Relaxed structures from a DFT study of Ti substituting for Si at the Σ3 (112)[1-10] symmetric tilt grain boundary in fluorite CoSi2

They can include metastable forms and reference structures, such as a clean host or a free molecule. Learned potentials proposed many of the starting structures, and made any amorphous part.

A bicrystal and its third vector (Co66Si131Ti), relaxed in r2SCAN:
198
Lattice="11.276 0 0 0 9.2068 -0.0001 0 -0.0001 24.1704" pbc="T T T"
Si 6.574 0.895 -0.001
Si 10.337 0.895 -0.001
Si 0.939 2.673 0.968
Si 4.696 2.673 0.968
Si 8.455 2.67 0.967
Co 0.938 4.947 1.147
Co 4.696 4.947 1.147
Co 8.455 4.944 1.151
Si 0.937 7.26 1.175
Si 4.698 7.26 1.175
Si 8.455 7.258 1.172
Co 2.817 1.858 1.999
Co 6.575 1.86 2
Co 10.336 1.86 2
Si 2.817 8.726 2.091
Si 6.577 8.727 2.091
Si 10.334 8.727 2.091
Si 2.817 4.184 2.211
Si 6.574 4.185 2.211
Si 10.337 4.185 2.211
Si 0.938 1.137 3.187
Si 4.696 1.137 3.187
Si 8.455 1.137 3.183
Co 0.938 8.059 3.247
Co 4.697 8.059 3.247
Co 8.455 8.058 3.246
Si 0.939 5.721 3.272
Si 4.696 5.721 3.272
Si 8.455 5.723 3.273
Si 2.817 2.63 4.252
Si 6.575 2.631 4.251
Si 10.336 2.631 4.251
Si 2.817 7.254 4.343
Si 6.576 7.259 4.349
Si 10.334 7.259 4.349
Co 2.817 4.945 4.354
Co 6.575 4.948 4.351
Co 10.335 4.948 4.351
Co 0.939 1.883 5.344
Co 4.696 1.883 5.344
Co 8.455 1.884 5.336
Si 0.938 4.185 5.426
Si 4.697 4.185 5.426
Si 8.455 4.186 5.419
Si 0.938 8.784 5.421
Si 4.697 8.783 5.421
Si 8.455 8.785 5.419
Si 2.817 1.109 6.428
Si 6.578 1.119 6.432
Si 10.332 1.119 6.432
Si 2.817 5.71 6.522
Si 6.574 5.719 6.516
Si 10.337 5.719 6.516
Co 2.817 8.011 6.517
Co 6.579 8.02 6.521
Co 10.332 8.02 6.521
Si 0.943 2.648 7.532
Si 4.692 2.648 7.532
Si 8.455 2.661 7.513
Co 0.935 4.955 7.611
Co 4.699 4.955 7.611
Co 8.455 4.963 7.607
Si 0.935 7.246 7.604
Si 4.7 7.246 7.604
Si 8.455 7.258 7.623
Co 2.817 1.858 8.616
Co 6.584 1.88 8.597
Co 10.327 1.88 8.597
Si 2.817 4.172 8.702
Si 6.576 4.169 8.678
Si 10.335 4.169 8.678
Si 2.817 8.769 8.661
Si 6.576 8.779 8.658
Si 10.335 8.779 8.658
Si 8.455 1.114 9.613
Si 0.913 1.094 9.655
Si 4.722 1.094 9.655
Si 0.933 5.635 9.777
Si 4.702 5.635 9.777
Si 8.455 5.644 9.765
Co 0.921 8.013 9.827
Co 4.714 8.013 9.827
Co 8.455 8.058 9.867
Si 2.817 7.2 10.71
Si 6.581 7.151 10.707
Si 10.33 7.151 10.707
Si 6.594 2.5 10.775
Si 10.317 2.5 10.775
Ti 2.818 2.486 10.872
Co 2.818 4.949 10.904
Co 6.603 4.867 10.899
Co 10.308 4.867 10.899
Co 8.455 1.462 11.92
Si 0.888 3.908 11.944
Si 4.747 3.908 11.945
Co 0.822 1.481 11.968
Co 4.813 1.48 11.967
Si 8.455 3.852 11.989
Si 0.924 8.339 12.075
Si 4.711 8.339 12.075
Si 8.456 8.293 12.099
Si 2.817 6.491 13.051
Si 6.575 6.562 13.058
Si 10.336 6.562 13.058
Co 2.817 4.19 13.19
Si 2.818 1.876 13.276
Si 6.626 1.997 13.287
Si 10.285 1.997 13.287
Co 6.578 4.301 13.266
Co 10.333 4.301 13.266
Co 0.95 7.352 14.086
Co 4.685 7.352 14.086
Co 8.455 7.361 14.103
Si 0.908 0.48 14.195
Si 4.727 0.479 14.195
Si 8.455 0.485 14.19
Si 0.967 5.021 14.295
Si 4.668 5.021 14.295
Si 8.455 5.04 14.323
Co 2.817 1.134 15.343
Si 2.817 3.47 15.344
Si 2.817 8.06 15.29
Si 6.569 8.081 15.286
Si 10.342 8.081 15.286
Co 6.592 1.167 15.355
Co 10.319 1.167 15.355
Si 6.575 3.502 15.379
Si 10.335 3.502 15.379
Si 0.942 6.577 16.342
Si 4.693 6.577 16.342
Si 0.938 1.946 16.446
Si 4.697 1.946 16.446
Co 0.948 4.261 16.442
Co 4.686 4.261 16.442
Si 8.455 6.588 16.353
Si 8.455 1.966 16.464
Co 8.455 4.272 16.462
Co 6.571 7.325 17.442
Co 10.34 7.325 17.442
Si 2.817 0.418 17.513
Si 6.575 0.425 17.521
Si 10.336 0.425 17.521
Si 2.817 5.018 17.52
Si 6.567 5.024 17.521
Si 10.344 5.024 17.521
Co 2.817 7.315 17.452
Si 0.941 8.091 18.537
Si 4.693 8.091 18.537
Si 8.455 8.089 18.536
Co 0.94 1.186 18.62
Co 4.695 1.186 18.62
Co 8.455 1.186 18.624
Si 0.941 3.487 18.608
Si 4.694 3.487 18.608
Si 8.455 3.489 18.619
Si 2.817 6.552 19.632
Si 6.575 6.555 19.625
Si 10.336 6.555 19.625
Si 2.817 1.956 19.707
Si 6.574 1.955 19.709
Si 10.337 1.955 19.709
Co 2.817 4.248 19.704
Co 6.573 4.248 19.702
Co 10.338 4.248 19.702
Co 0.938 7.331 20.712
Co 4.697 7.331 20.712
Co 8.455 7.329 20.708
Si 0.939 0.431 20.758
Si 4.696 0.431 20.758
Si 8.455 0.43 20.76
Si 0.939 5.038 20.764
Si 4.696 5.038 20.764
Si 8.455 5.038 20.762
Si 2.817 8.104 21.742
Si 6.577 8.101 21.738
Si 10.334 8.101 21.738
Co 2.817 1.18 21.939
Co 6.576 1.175 21.943
Co 10.334 1.175 21.943
Si 2.817 3.577 21.865
Si 6.576 3.577 21.864
Si 10.335 3.577 21.864
Si 0.938 2.058 22.796
Si 4.697 2.058 22.796
Si 8.455 2.058 22.796
Si 0.938 6.716 22.886
Si 4.697 6.716 22.886
Si 8.455 6.716 22.882
Co 0.938 4.345 22.98
Co 4.697 4.345 22.98
Co 8.455 4.345 22.979
Si 2.817 5.321 24.021
Si 6.577 5.325 24.023
Si 10.333 5.325 24.023
Co 2.817 7.705 24.031
Co 6.577 7.709 24.028
Co 10.334 7.709 24.028
Si 2.817 0.889 24.167

A bicrystal and its third vector (Co22Si43Ti), relaxed in r2SCAN:
66
Lattice="3.7587 0 0 0 9.2068 0.0116 0 0.0303 24.2144" pbc="T T T"
Si 2.819 0.92 0.003
Si 0.94 2.666 0.971
Co 0.94 4.937 1.152
Si 0.94 7.25 1.168
Co 2.819 1.852 2.004
Si 2.819 8.718 2.088
Si 2.819 4.176 2.213
Si 0.94 1.127 3.187
Co 0.94 8.051 3.241
Si 0.94 5.714 3.273
Si 2.819 2.623 4.257
Si 2.819 7.246 4.337
Co 2.819 4.939 4.355
Co 0.94 1.874 5.34
Si 0.94 4.172 5.424
Si 0.94 8.782 5.417
Si 2.819 1.113 6.441
Si 2.819 5.706 6.526
Co 2.819 8.011 6.499
Si 0.94 2.632 7.547
Co 0.94 4.939 7.601
Si 0.94 7.237 7.588
Co 2.82 1.858 8.628
Si 2.819 8.775 8.646
Si 2.819 4.17 8.721
Si 0.94 1.074 9.715
Si 0.94 5.658 9.763
Co 0.94 7.996 9.782
Si 2.819 7.226 10.694
Ti 2.82 2.519 10.908
Co 2.819 4.991 10.927
Si 0.94 3.989 11.992
Co 0.94 1.501 12.089
Si 0.94 8.421 12.053
Si 2.819 6.598 13.062
Co 2.819 4.308 13.245
Si 2.82 1.996 13.383
Co 0.94 7.413 14.099
Si 0.94 0.523 14.259
Si 0.94 5.081 14.325
Si 2.819 8.128 15.303
Co 2.819 1.213 15.436
Si 2.819 3.558 15.397
Si 0.94 6.64 16.361
Si 0.94 2.012 16.513
Co 0.94 4.326 16.484
Co 2.819 7.375 17.468
Si 2.819 0.475 17.585
Si 2.819 5.075 17.558
Si 0.94 3.545 18.648
Si 0.94 8.143 18.569
Co 0.94 1.241 18.683
Co 2.819 4.305 19.744
Si 2.819 6.61 19.659
Si 2.819 2.014 19.763
Co 0.94 7.384 20.743
Si 0.94 0.484 20.812
Si 0.94 5.094 20.805
Si 2.819 8.155 21.776
Si 2.819 3.633 21.908
Co 2.819 1.229 21.993
Si 0.94 2.115 22.844
Si 0.94 6.773 22.921
Co 0.94 4.403 23.024
Si 2.819 5.386 24.072
Co 2.819 7.767 24.065
